First-principles data

Formula & Symmetry & Theory & ΔH$_f$ [eV per atom] & expt. \\
\hline
OsSe2 & Pa-3 & GGA-PBE & -0.18 & formation enthalpy = -0.4149 eV/atom (298.15 K) \\
Nb-Ru-Al compound NbRu$_2$Al & No. 123 & GGA-PBEsol & -0.58 & - \\
PtCuAl3 & P3m1 & PET-OMat-S (machine-learned potential) & -0.61 & - \\
VNbCN & No. 160 & GGA-PBE & -0.78 & - \\